Crystal; Symmetry; Theory; Calculated E_gap with SO coupling [eV]
NaHgPbAs; #216; HSE06; 0.00